Computed values

HSE06 on r²SCAN geometries predicts that a Ga atom (bonded to 5 O at 1.86 to 2.02 Å) in a-In–Ga–Zn–O with cation ratio In:Ga:Zn = 1:4:1 (defect-free, quenched sample 7) (remark: such values missed their lab check; a learned potential made the glass) has a ⁷¹Ga quadrupole coupling C_Q (eQV_zz/h) of 11.4 MHz. r2SCAN predicts that a Ga atom (bonded to 4 O; 3.65 Å from the defect) at an O vacancy holding one H (charge -1; as H on metal; the missing O was bonded to 2 In and 1 Ga; nearest metals Zn at 1.6 Å, Ga at 1.7 Å, In at 2.3 Å, In at 2.5 Å and In at 3.7 Å) in a-In–Ga–Zn–O with cation ratio In:Ga:Zn = 1:2:1 (remark: such values missed their lab check; a learned potential made the glass; metals trap two of the electrons, and in HSE06 such forms are almost never as stable as charge +1) has a ⁷¹Ga quadrupole coupling C_Q (eQV_zz/h) of 9.7 MHz and an electric field gradient asymmetry parameter of 0.21. r2SCAN gives a Ga atom (bonded to 5 O; to 4 O without the defect; 2.58 Å from the defect) at interstitial H (charge -1; as a hydroxyl; nearest metals Ga at 2.5 Å, Ga at 2.5 Å, Ga at 2.6 Å, Ga at 2.6 Å and Ga at 2.9 Å) in non-crystalline In-Ga oxide of metal composition In:Ga = 1:5 (remark: such values missed their lab check; a learned potential made the glass; metals trap two of the electrons, and in HSE06 such forms are almost never as stable as charge +1; includes a lasting rearrangement of the glass) a ⁷¹Ga quadrupole coupling C_Q (eQV_zz/h) of -16.4 MHz and an electric field gradient asymmetry parameter of 0.26. r2SCAN predicts that a Ga atom (bonded to 4 O; 3.85 Å from the defect) at an O vacancy (charge +2; the missing O was bonded to 2 Ga and 1 Zn; nearest metals Ga at 2.1 Å, Ga at 2.5 Å, Zn at 2.6 Å, Ga at 2.9 Å and Ga at 3.3 Å) in non-crystalline Ga-Zn oxide of metal composition Ga:Zn = 5:1 (remark: such values missed their lab check; a learned potential made the glass; includes a lasting rearrangement of the glass) has a ⁷¹Ga quadrupole coupling C_Q (eQV_zz/h) of 26.3 MHz and an electric field gradient asymmetry parameter of 0.47. LAK on r²SCAN geometries gives a Ga atom (bonded to 6 O; 2.57 Å from the defect) at an O vacancy holding two H (charge +2; as one H on metal and a hydroxyl; the missing O was bonded to 2 In and 2 Ga; nearest metals Ga at 1.8 Å, Ga at 1.9 Å, In at 2.7 Å, In at 3.2 Å and Ga at 3.5 Å) in non-crystalline In-Ga oxide of metal composition In:Ga = 2:1 (remark: such values missed their lab check; a learned potential made the glass; includes a lasting rearrangement of the glass) a ⁷¹Ga quadrupole coupling C_Q (eQV_zz/h) of 5.7 MHz. r2SCAN gives a Ga atom (bonded to 4 O; 3.50 Å from the defect) at an O vacancy with one H 3.0 Å away (charge -1; as H on metal; the missing O was bonded to 3 Ga; the metals nearest to the vacant site are Ga at 1.0 Å, Ga at 1.8 Å, Ga at 2.5 Å, Ga at 3.0 Å and Ga at 3.2 Å) in amorphous Ga2O3 (remark: such values missed their lab check; a learned potential made the glass; metals trap two of the electrons; includes a lasting rearrangement of the glass; the sign means little, as η is near 1) a ⁷¹Ga quadrupole coupling C_Q (eQV_zz/h) of 12.7 MHz and an electric field gradient asymmetry parameter of 0.99. LAK on r²SCAN geometries predicts that a Ga atom (bonded to 4 O; 3.34 Å from the defect) at an O vacancy holding one H (charge -1; as H on metal; the missing O was bonded to 2 Ga and 2 Zn; nearest metals Ga at 1.8 Å, Zn at 2.1 Å, Zn at 2.1 Å, Ga at 2.4 Å and Ga at 3.3 Å) in non-crystalline Ga-Zn oxide of metal composition Ga:Zn = 2:1 (remark: such values missed their lab check; a learned potential made the glass; metals trap two of the electrons; includes a lasting rearrangement of the glass) has a ⁷¹Ga quadrupole coupling C_Q (eQV_zz/h) of 22.0 MHz. r2SCAN predicts that a Ga atom (bonded to 4 O at 1.82 to 1.88 Å) in amorphous Ga-Zn oxide (Ga:Zn = 1:5) (defect-free, quenched sample 4) (remark: such values missed their lab check; a learned potential made the glass) has a ⁷¹Ga quadrupole coupling C_Q (eQV_zz/h) of 9.6 MHz and an electric field gradient asymmetry parameter of 0.47. r2SCAN predicts that a Ga atom (bonded to 5 O; 3.30 Å from the defect) at an O vacancy (charge +2; the missing O was bonded to 3 Ga; nearest metals Ga at 2.1 Å, Ga at 2.4 Å, Ga at 2.5 Å, In at 3.2 Å and Ga at 3.3 Å) in non-crystalline In-Ga oxide of metal composition In:Ga = 1:2 (remark: such values missed their lab check; a learned potential made the glass) has a ⁷¹Ga quadrupole coupling C_Q (eQV_zz/h) of 15.6 MHz and an electric field gradient asymmetry parameter of 0.64. HSE06 on r²SCAN geometries gives a Ga atom (bonded to 4 O at 1.83 to 1.92 Å) (the higher in coupling of 2 such) in non-crystalline In-Ga oxide of metal composition In:Ga = 1:1 (defect-free, quenched sample 7) (remark: such values missed their lab check; a learned potential made the glass; the sign means little, as η is near 1) a ⁷¹Ga quadrupole coupling C_Q (eQV_zz/h) of 17.2 MHz. r2SCAN predicts that a Ga atom (bonded to 4 O at 1.85 to 1.87 Å) in a-In–Ga–Zn–O with cation ratio In:Ga:Zn = 1:3:6 (defect-free, quenched sample 8) (remark: such values missed their lab check; a learned potential made the glass; the sign means little, as η is near 1) has a ⁷¹Ga quadrupole coupling C_Q (eQV_zz/h) of 9.1 MHz and an electric field gradient asymmetry parameter of 0.97. HSE06 on r²SCAN geometries gives a Ga atom (bonded to 4 O at 1.82 to 1.92 Å) in amorphous Ga-Zn oxide (Ga:Zn = 1:1) (defect-free, quenched sample 6) (remark: such values missed their lab check; a learned potential made the glass) a ⁷¹Ga quadrupole coupling C_Q (eQV_zz/h) of -19.0 MHz. LAK on r²SCAN geometries gives a Ga atom (with a share of the trapped electrons; neighbours O at 1.90, 1.96 and 1.97 Å; nearest metal Zn at 2.38 Å; 2.71 Å from the defect) at an O vacancy holding one H (charge -1; as H on metal; the missing O was bonded to 1 Ga and 2 Zn; nearest metals Zn at 1.3 Å, Zn at 2.0 Å, Ga at 2.7 Å, Ga at 3.2 Å and Ga at 3.4 Å) in amorphous Ga-Zn oxide (Ga:Zn = 1:2) (remark: such values missed their lab check; a learned potential made the glass; metals trap two of the electrons, and in HSE06 such forms are almost never as stable as charge +1; the sign means little, as η is near 1) a ⁷¹Ga quadrupole coupling C_Q (eQV_zz/h) of -21.9 MHz and an electric field gradient asymmetry parameter of 0.94. HSE06 on r²SCAN geometries gives a Ga atom (bonded to 5 O; 3.74 Å from the defect) at an O vacancy with one H 3.6 Å away (charge -1; as H on metal; the missing O was bonded to 3 In; the metals nearest to the vacant site are Ga at 1.7 Å, In at 1.7 Å, In at 2.3 Å, In at 3.1 Å and In at 3.1 Å) in a-In–Ga–Zn–O with cation ratio In:Ga:Zn = 3:1:1 (remark: such values missed their lab check; a learned potential made the glass; it may ionize in a larger cell; metals trap two of the electrons, and in HSE06 such forms are almost never as stable as charge +1; the sign means little, as η is near 1) a ⁷¹Ga quadrupole coupling C_Q (eQV_zz/h) of -18.0 MHz. r2SCAN gives a Ga atom (bonded to 5 O; 3.93 Å from the defect) at an O vacancy (charge 0; the missing O was bonded to 1 In, 2 Ga and 1 Zn; nearest metals In at 1.6 Å, Ga at 1.7 Å, Ga at 2.3 Å, Zn at 2.8 Å and Ga at 3.4 Å) in amorphous In-Ga-Zn oxide (In:Ga:Zn = 2:3:1) (remark: such values missed their lab check; a learned potential made the glass) a ⁷¹Ga quadrupole coupling C_Q (eQV_zz/h) of -13.2 MHz and an electric field gradient asymmetry parameter of 0.67. r2SCAN gives a Ga atom (bonded to 4 O at 1.81 to 1.88 Å) (the lower in coupling of 2 such) in a-In–Ga–Zn–O with cation ratio In:Ga:Zn = 3:2:1 (defect-free, quenched sample 4) (remark: such values missed their lab check; a learned potential made the glass) a ⁷¹Ga quadrupole coupling C_Q (eQV_zz/h) of -11.3 MHz and an electric field gradient asymmetry parameter of 0.88.